Calculated properties

Formula & Space group & Method & Result & experiment \\
\hline
Na₄SiO₄ & #2 & r2SCAN & density 2.71 g cm⁻³; ΔE vs. competing phases -72 meV/atom; crystal binding energy relative to isolated atoms 4.54 eV per atom & density 2.65 g/cm³ \\
yttrium scandium nitride (Y₂ScN₃) & #164 & r2SCAN & density 5.41 g cm⁻³; ΔE vs. competing phases 51 meV/atom; crystal binding energy relative to isolated atoms 6.42 eV per atom & - \\
MnIr5 & P2/m & r2SCAN & density 20.00 g cm⁻³; ΔE vs. competing phases 18 meV/atom; crystal binding energy relative to isolated atoms 6.64 eV per atom; electronic DOS g(EF) 0.77 per eV per atom & - \\
nickel vanadium oxide (Ni₃V₂O₈) & #64 & r2SCAN & density 4.93 g cm⁻³; ΔE vs. competing phases -24 meV/atom; crystal binding energy relative to isolated atoms 5.51 eV per atom & density 4.86 g/cm³ (powder, X-ray density, X-ray and neutron diffraction) \\
lanthanum vanadium oxide (LaV₃O₉) & #11 & r2SCAN & density 4.19 g cm⁻³; ΔE vs. competing phases 9 meV/atom; crystal binding energy relative to isolated atoms 6.17 eV per atom & - \\
Ag3MoTe4 & P-43m & r2SCAN+rVV10 & density 6.01 g cm⁻³; ΔE vs. competing phases 151 meV/atom; crystal binding energy relative to isolated atoms 3.20 eV per atom; electronic DOS g(EF) 0.29 per eV per atom & - \\
Ni5Zn3 & Cmmm & r2SCAN & density 9.01 g cm⁻³; ΔE vs. competing phases 28 meV/atom; crystal binding energy relative to isolated atoms 3.62 eV per atom; electronic DOS g(EF) 0.66 per eV per atom & - \\
L10 FeAu & - & r2SCAN & density 13.93 g cm⁻³; ΔE vs. competing phases 111 meV/atom; crystal binding energy relative to isolated atoms 3.93 eV per atom; electronic DOS g(EF) 0.53 per eV per atom & - \\